ordered Ge₀.₅Si₀.₅O₂ [C2] | PBE | volume: 16 Å3/atom
Sn2ZrSiGe4 [Pm] | PBEsol | volume: 27 Å3/atom